Calculated properties

VRh11O18 (space group P3), gap: own, wavelength: 365, period: 100, width: 30, height: 150 | r²SCAN+U, with independent particles | n_film(365 nm): 2.54 | film extinction coefficient at 365 nm: 2.32
Re3H (space group R-3c), gap: HSE06, wavelength: 365, period: 100, width: 30, height: 150 | r²SCAN, with independent particles | n_film(365 nm): 4.48 | film extinction coefficient at 365 nm: 3.45
AlGa4CuW2 (space group P-4m2), gap: HSE06, wavelength: 365, period: 100, width: 30, height: 150 | r²SCAN, with independent particles | n_film(365 nm): 4.05 | film extinction coefficient at 365 nm: 2.65
TiHfO2 (space group Imm2), gap: own, wavelength: 365, period: 100, width: 30, height: 150 | r²SCAN+U, with independent particles | n_film(365 nm): 2.44 | film extinction coefficient at 365 nm: 2.50
Bi3Pt2PdIr6Hf6Sc3Sb6 (space group Imm2), gap: HSE06, wavelength: 365, period: 100, width: 28, height: 150 | r²SCAN with the gap of HSE06, with independent particles | n_film(365 nm): 4.01 | film extinction coefficient at 365 nm: 2.49
rhodium vanadate (RhVO4) (space group Pnc2), gap: HSE06, wavelength: 365, period: 100, width: 30, height: 150 | r²SCAN with the gap of HSE06, with independent particles | n_film(365 nm): 2.68 | film extinction coefficient at 365 nm: 1.74